DFT results

Within HSE06-D3(BJ)//r2SCAN+rVV10, the reaction Bi (adatom) + P (top layer) → Bi (top layer) + P (adatom) (an adatom's exchange into the top layer) on adsorbate-free InP(110) (1.47 nm² slab cell) (remark: not checked against measurements; a lower path may exist) is found to have an activation energy barrier (E$_{a}$) of 1.46 eV and an activation energy for the back reaction of 0.90 eV. Within rev-vdW-DF2//r2SCAN+rVV10, the reaction AlMe* → Al* + Me* (further dissociation; following AlMe3 → AlMe2* + Me* and then AlMe2* → AlMe* + Me*; the grafted Al is bonded to four Mo of the surface) on bare Mo(110) surface (1.12 nm² slab cell) (remark: not checked against measurements) is found to have an activation energy barrier (E$_{a}$) of 0.73 eV. Within ωB97M-V//r2SCAN+rVV10, the reaction Mo(CO)5* + H2 → Mo(CO)4(H2)* + CO on Mo(CO)5* on a-TiO2 (4.1 OH/nm², formed via Mo(CO)6 → Mo(CO)5* + CO) (1.46 nm² surface unit cell) (remark: not checked against measurements; one patch of a glass that a learned potential made; the ligand could probably leave far faster unaided) is found to have an energy barrier with respect to the adsorbed state of 0.97 eV and a saddle-point energy relative to the isolated reactants of 0.89 eV. The reaction O-H* + MoO2Cl2 → O-MoO2Cl* + HCl on Si(100)-(2×1), with one OH and one H on each dimer, and every OH on the same side of the row (1.18 nm² cell) was studied in HSE06-D3(BJ)//r2SCAN+rVV10 (remark: r2SCAN+rVV10 missed its lab check on barriers), where its energy barrier with respect to the adsorbed state equals 0.76 eV and its saddle-point energy relative to the isolated reactants equals -0.29 eV. The etch step (*O)2SiF2 + H2O(g) + H2O(g) → (*O)SiF2(OH) + *OH + H2O(g) (H2O breaking the Si-O back bond, with a second H2O as the proton's relay) on hydroxylated α-quartz SiO$_{2}$(0001) (9.7 geminal silanols/nm²) (periodic slab with a lateral area of 1.44 nm²) was studied in HSE06-D3(BJ)//r2SCAN+rVV10 with a ωB97M-V cluster correction (remark: r2SCAN+rVV10 missed its lab check on barriers), where its reaction barrier measured from the adsorbed initial state equals 1.54 eV, its ΔE$_{TS}$ vs. isolated reactants equals 0.38 eV and its backward barrier from the surface-bound products equals 0.90 eV. The reaction Ru(C6H6)(chd) → Ru(C6H6)* + chd (Ru(C6H6)(chd) = (benzene)(1,3-cyclohexadiene)ruthenium) on Cu2O(100) with 5.6 bridging OH per nm² (a model of copper's native oxide) (1.43 nm² cell) was studied in optB88-vdW//r2SCAN+rVV10 (remark: r2SCAN+rVV10 missed its lab check on barriers; a lower path may exist; from a constrained structure, not a true saddle), where its energy barrier with respect to the adsorbed state equals 2.59 eV and its saddle-point energy relative to the isolated reactants equals 1.62 eV. Within ωB97M-V//r2SCAN+rVV10, the ligand transfer F* + Al(CH3)3 → CH3* + AlF(CH3)2, which hands CH3 to a top Ca atom (originally bonded to 7 F) on (111) facet of CaF$_{2}$ (lateral cell area of 1.52 nm²) (remark: r2SCAN+rVV10 missed its lab check on barriers; no saddle was found; the barrier may be largely the molecule's release from another site; the ligand ends on another atom) is found to have a reaction barrier with respect to the adsorbed reactant of 2.55 eV. The reaction N-H* + SnCl4 → N-SnCl3* + HCl on NH$_{2}$/OH/NH-terminated amorphous Si$_{2}$N$_{2}$O (1.7, 3.4 and 3.4 groups/nm², respectively) (lateral cell area: 1.18 nm²) was studied in HSE06-D3(BJ)//r2SCAN+rVV10 (remark: r2SCAN+rVV10 missed its lab check on barriers; a higher saddle may lie on the way; its edge-sharing tetrahedra may be unusually reactive; one patch of a glass that a learned potential made; the slab has a lower form), where its energy barrier with respect to the adsorbed state equals 0.88 eV and its saddle-point energy relative to the isolated reactants equals -0.49 eV. The reaction Be (adatom) + In (top layer) → Be (top layer) + In (adatom) (an adatom's exchange into the top layer) on adsorbate-free InP(110) (1.47 nm² slab cell) was studied in RPBE//r2SCAN+rVV10 (remark: not checked against measurements), where its activation energy barrier (E$_{a}$) equals 0.30 eV and its activation energy for the back reaction equals 1.74 eV. Within r2SCAN+rVV10, the etch step (*Ge)2(*GeCl)GeCl + Cl2(g) → (*Ge)2GeCl2 + *GeCl2 (Cl2 breaking the Ge-Ge dimer bond) on Ge(100)-(2×1), with one Cl on each dimer atom (1.28 nm² cell) (remark: this method missed its lab check on barriers; a lower path may exist; its electronic state is in doubt) is found to have a reaction barrier with respect to the adsorbed reactant of 1.07 eV, a ΔE$_{TS}$ (relative to the separated reactants) of 0.89 eV, an energy barrier for the back reaction of 2.63 eV and a largest cumulative energy rise between any state and a later one on the reaction pathway of 1.07 eV. Within r2SCAN+rVV10, the reaction [C5H7O2]* + Mo(NtBu)2(NMe2)2 → NMe2* + [C5H7O2]Mo(NtBu)2(NMe2)* (Mo(NtBu)2(NMe2)2 = bis(tert-butylimido)bis(dimethylamido)molybdenum) at a full inhibitor layer of acetylacetone (enol) (bound by Hacac → C5H7O2* + ½ H2; 3.4 per nm²) on bare TiN(100) (1.78 nm² cell) (remark: not checked against measurements; from a constrained structure, not a true saddle; its electronic state is in doubt) is found to have an energy barrier with respect to the adsorbed state of 5.04 eV. Within ωB97M-V//r2SCAN+rVV10, the reaction N-H* + MgCp2 → N-Mg(C5H5)* + CpH (first ligand exchange) on β-Si3N4(0001) with 6.0 NH2 and 6.0 NH per nm² (1.50 nm² cell) (remark: r2SCAN+rVV10 missed its lab check on barriers; a higher saddle may lie on the way) is found to have an activation energy with respect to the adsorbed reactant of 1.53 eV, an energy of the transition state above the separated reactants of 0.73 eV and a backward barrier from the adsorbed products of 0.44 eV. The reaction Si-N + H2O → Si-OH + H-N of one molecule with one Si-N bond in amorphous Si$_{52}$N$_{56}$H$_{16}$ (a model of Si-rich SiN:H at 13 at.% H concentration) (one representative bond, length 1.75 Å, reacting Si center with 1 H and 3 N neighbors, departing N with 3 Si at 108° and 125° relative to the bond) was studied in rev-vdW-DF2 on r2SCAN+rVV10 geometries (remark: barely checked against measurements; the glass is a bond-switching model; other bonds change too; probably about 0.2 eV too low, to judge by coupled cluster on molecules; the attacked bond doesn't fully break), where its E$_{a}$ (from the molecule's lowest state next to the bond) equals 1.80 eV. Within rev-vdW-DF2//r2SCAN+rVV10, the reaction O-H* + Ti(OiPr)4 → O-Ti(OiPr)3* + iPrOH (first ligand exchange) on hydroxylated monoclinic HfO2(001), with 7.6 bridging OH per nm² (1.06 nm² cell) (remark: r2SCAN+rVV10 missed its lab check on barriers; a lower path may exist; crowded by its periodic images) is found to have an activation energy with respect to the adsorbed reactant of 0.42 eV, an energy of the transition state above the separated reactants of -1.58 eV and a backward barrier from the adsorbed products of 0.57 eV. The reaction Ge-S + H2O → Ge-OH + H-S of one molecule with one Ge-S bond in amorphous GeS2 (at one 2.23 Å bond picked as typical, with the attacked Ge bonded to 4 S, and the leaving S to 2 Ge at an angle of 109° to the bond) was studied in r2SCAN on r2SCAN+rVV10 geometries (remark: barely checked against measurements; a learned potential made the glass; other bonds change too; probably about 0.2 eV too low, to judge by coupled cluster on molecules; includes the molecule's move from another atom, where it may react more easily), where its E$_{a}$ (from the molecule's lowest state next to the bond) equals 1.04 eV. Within RPBE//r2SCAN+rVV10, the ligand transfer F* + AlH(CH3)2 → H* + AlF(CH3)2, which hands H to a top Zn atom (originally bonded to 4 F and 1 O) on fluorinated (10-10) facet of wurtzite-phase ZnO carrying 11.9 F per square nanometre (lateral cell area of 1.34 nm²) (remark: r2SCAN+rVV10 missed its lab check on barriers; a lower path may exist; the surface is metastable, as it has a lower form) is found to have a reaction barrier with respect to the adsorbed reactant of 0.36 eV, a ΔE$_{TS}$ (relative to the separated reactants) of -0.59 eV, a backward barrier from the adsorbed product state of 1.02 eV and a highest overall barrier between any state and a later state, with the desorption step counted of 0.64 eV.